Computed values

Calculations on solid C8H12Ge (SMILES C=[CH][Ge]([CH]=C)([CH]=C)[CH]=C) (molecular crystal, space group Pbca, 8 formula units per primitive cell, hypothetical packing copied from the Si analogue) with rev-vdW-DF2 (remark: this method missed its lab check on differences between like compounds; this functional's sublimation energies depend on the pseudopotentials) yield a static sublimation energy (no vibrations) of 68.1 kJ/mol, a sublimation enthalpy at 298 K (estimated as the static energy minus 2RT) of 63.1 kJ/mol, an energy to separate the crystal into unrelaxed molecules of 70.0 kJ/mol and an energy change of a free molecule on relaxing from its shape in the crystal of -1.9 kJ/mol.

Calculations on the sublimation 1/2 Al2(NEt2)2H4(s) → AlC4H12N(g) (P21/c molecular crystal with 2 formula units in the primitive unit cell) with rev-vdW-DF2 (remark: this method missed its lab check on differences between like compounds; this functional's sublimation energies depend on the pseudopotentials) yield a static sublimation energy (no vibrations) of 160.9 kJ/mol and a sublimation enthalpy at 298 K of 154.7 kJ/mol.